Simulation summary

| compound | case | functional | electron affinity [eV] |
|---|---|---|---|
| Mo$_{2}$SeS$_{3}$ | two-dimensional crystal | RPBE | 3.91 |